First-principles data

LDA predicts that CaCoSn in No. 129 (remark: doubtful: it includes the strain energy of another functional's geometry) has a formation energy of -0.39 eV/atom. HSE06 gives KScO₂ in No. 194 a calculated band gap of 5.48 eV. HSE12s predicts that AgAuIn₄ in No. 164 (2/2 superlattice) (remark: doubtful: differences from other cells or methods may come from unequal k-meshes, smearings or other settings) has a density of states within about 0.4 eV of the Fermi level of 0.324 states/eV per atom. r2SCAN predicts that Tl2K2SeS in P21/c (2 + 2 superlattice) has a hole mass (harmonic mean over directions) of 1.653 m_e. PBEsol+DMFT predicts that Hf₂Zr₂MnFe₃ in No. 123 (4/4 superlattice) has a largest lasting moment of a d shell in the paramagnet of 0.497 μB, a largest instantaneous moment of a d shell of 1.904 μB and a mass enhancement of the quasiparticles of 1.455. r2SCAN gives Zr₂Si (dizirconium silicide) in No. 129 a formation energy of -0.71 eV/atom. Experimentally, Zr2Si (I4/mcm) has a formation enthalpy of -208.36 kJ/mol (298 K). vdW-DF2 gives SnZnTeSe in P3m1 (remark: doubtful: it includes the strain energy of another functional's geometry) a formation energy of -0.30 eV/atom. r2SCAN predicts that MnFeAl₄ in No. 123 (remark: doubtful) has a volume of 13.2 Å³/atom. MACE-MPA-0+D3(BJ) (machine-learned potential) gives K₂CeI₅Br in No. 8 a highest zone-centre vibration of the computed cell of 184.7 cm⁻¹. r2SCAN predicts that TaNb2WGa2 in P4mm (1 + 1 superlattice) (remark: doubtful: two programs disagree under PBEsol) has an extinction coefficient at 589 nm of 3.074. HSE06 predicts that an atomically thin sheet of CoSe (cobalt monoselenide) has a work function of 4.56 eV. PBEsol predicts that CaCuSb in No. 216 has a density of states within about 0.4 eV of the Fermi level of 0.083 states/eV per atom. rev-vdW-DF2 predicts that CdTiAl₂ in No. 123 has a formation energy of -0.24 eV/atom. SCAN+rVV10 predicts that GdNiGe in No. 194 (remark: doubtful: it includes the strain energy of another functional's geometry) has a formation energy of -0.75 eV/atom. r2SCAN gives Nb₅V₅Cr₂ in No. 47 (1/1 superlattice) a density of 7.601 g/cm³, a mean distance to the nearest neighbour of 2.624 Å, a lattice constant a of 3.127 Å, a lattice constant b of 4.215 Å, a lattice constant c of 13.64 Å and a mean distance from V to its 8 nearest neighbours of 2.697 Å. r2SCAN gives V₂RuPt in No. 47 (3/3 superlattice) a calculated band gap of 0.00 eV.